## HfZr$_{3}$S$_{4}$Se$_{4}$ (space group No. 156)
r2SCAN+rVV10 results
remark: doubtful: it includes the strain energy of another functional's geometry
formation energy: -1.72 eV/atom